{"formula": "Si(001)-2×1 surface without adsorbates", "case": "band of the antisymmetric C-H stretch of CH3 bonded to Si (2 modes per cell) at the reacting site after the step SiH3CH3(g) → SiH2CH3* + H* (at the two atoms of one dimer (bare Si and bare Ge)), lateral cell size 2.4 nm²", "xc": "r2SCAN+rVV10", "remark": "the product may have lower forms", "intensity-weighted average harmonic wavenumber [cm⁻¹]": 3098, "anharmonic frequency (Morse estimate) [cm⁻¹]": 2971, "harmonic freq. (deuterated, H → D) [cm⁻¹]": 2292}
{"formula": "alpha-quartz silicon dioxide", "case": "complex formed by a Zr substitutional on Si and interstitial H (Zr_Si–Hᵢ), charge -1, C1 symmetry, local vibrational mode: the 3rd highest of 4, in a phonon gap", "xc": "HSE06 at r2SCAN's lattice", "remark": "its lab check passed, but had no case like this", "ω_harm (72-site cell, 1 k-point) [cm⁻¹]": 982}